First-principles data

pristine (100) surface of TiN, reaction Hacac → acac* + H* (by O-H scission, with the H going to the surface's N; Hacac = acetylacetone (enol)), simulation cell cross-section 1.16 nm² by optB88-vdW//r2SCAN+rVV10 (remark: not checked against measurements) → E(adsorbed products) − E(separated reactants) -1.45 eV
OH-terminated amorphous HfO2 (6.7 OH nm⁻²), reaction OH* + BuPO3H2 → O2P(OH)Bu* + H2O (BuPO3H2 = butylphosphonic acid), simulation cell cross-section 1.19 nm² by rev-vdW-DF2//r2SCAN+rVV10 (remark: r2SCAN+rVV10 missed its lab check on barriers; a higher saddle may lie on the way; a lower path may exist; one patch of a glass that a learned potential made) → Ea from the adsorbed state 0.13 eV, apparent barrier (transition state vs. separated reactants) -1.78 eV, highest energy barrier from a minimum lying on the path itself 0.24 eV
Hf(OEt)4 adsorbed on amorphous SiO2 with 4.1 OH per nm², coverage 0.34 per nm², reacted: split into HfC6H15O3 (on O) and C2H5O (on Si), 1 Hf-O bond opened by ωB97M-V//r2SCAN+rVV10 (remark: the same calculation in r2SCAN+rVV10 missed its lab check; one small patch, and a learned potential made the glass; counts from the monomer, though the vapour can be largely dimers; the surface is metastable, as it has a lower form; other products may be lower) → adsorption energy of the reacted state relative to the gas-phase molecule (negative if exothermic) -2.04 eV
the gas-phase reaction Hf(MeCp)Br3 → Hf(MeCp)Br2 + Br by a collision-limit estimate on ωB97M-V//PBE0-D3(BJ) (remark: not checked against measurements) → upper limit of log10 k∞ (k∞ in s⁻¹) at 200 °C -27.9, upper limit of log10 k∞ (k∞ in s⁻¹) at 300 °C -20.0, upper limit of log10 k∞ (k∞ in s⁻¹) at 400 °C -14.5
reaction Ru(C6H6)(chd)* → Ru(cyclo[CCHCHCHCHCH])(chd)* + H* on Ru(0001) precovered with 1.3 C6H6 per nm², 1.59 nm² cell, chd: 1,3-cyclohexadiene by optB88-vdW//rev-vdW-DF2 (remark: the same calculation in rev-vdW-DF2 missed its lab check on clean surfaces' barriers; the barrier may be too high, as the path starts above the reactants' lowest state; the clean surface's cell may differ in width) → ETS(covered) − ETS(clean), both relative to the gas phase 0.38 eV
Mo (110), bare, reaction Ru(EtCp)2 → C14H17Ru* + H* (by C-H scission; Ru(EtCp)2 = bis(ethylcyclopentadienyl)ruthenium) at a full inhibitor layer of acetylacetone (enol) (bound by Hacac → C5H7O2* + ½ H2; 3.3 per nm²), less one molecule per cell,, simulation cell cross-section 1.54 nm² by rev-vdW-DF2//r2SCAN+rVV10 (remark: not checked against measurements; an unconfirmed saddle) → apparent barrier (transition state vs. separated reactants) 1.00 eV, Ea from the adsorbed state 1.73 eV, ETS(inhibited) − ETS(uninhibited), each at its best site 3.70 eV
dissociation of gas-phase ClF⁺ into Cl⁺ and F by ωB97M-V//ωB97X-D3(BJ) (remark: not checked against measurements) → reaction energy for dissociation at 0 K 3.13 eV
atomic Cl adsorbate/CoSi2(110) (mixed Co/Si termination) by rev-vdW-DF2 → shortest Cl–Si bond length between adsorbate and surface 2.22 angstrom, shortest Cl–Co bond length between adsorbate and surface 2.39 angstrom